Computed values

With PET-MAD-S 1.6 (machine-learned potential), we obtain for Zn2HgS2Te [P3m1] a V/N of 24.5 Å3/atom. Calculations on AgYSe2 [P2/m] with MACE-MPA-0 (machine-learned potential) (remark: without LO-TO splitting) yield a highest Γ-point phonon frequency of 195 1/cm. With PET-OMat-S (machine-learned potential), we obtain for ZnAg2GeS2Se2 [Fmm2] a lowest zone-center optical phonon frequency (negative if imaginary) of 42.53 1/cm. Calculations on CoNi5Al2 [I4/mmm] with PBEsol yield a mean density of states in a window of roughly ±0.4 eV centred on EF of 1.029 states/eV per atom, a spin polarisation in the vicinity of the Fermi level of -43.75 %, an arithmetic mean of the Voigt and Reuss shear moduli of 91.49 GPa, a Hill Young's modulus EH of 238.7 GPa, a maximum zone-centre vibrational frequency of the computational cell of 365.6 1/cm and a largest local magnetic moment (spin contribution) of 1.166 μB.